Formula & Space group & System & Theory & Surface energy [J/m²] \\
\hline
L12 VRh$_3$ & - & (110) facet & r2SCAN & 2.82 \\
MgFe$_2$PdO$_6$ & Pna2$_1$, no. 33 & (100) facet & r²SCAN+U & 1.51 \\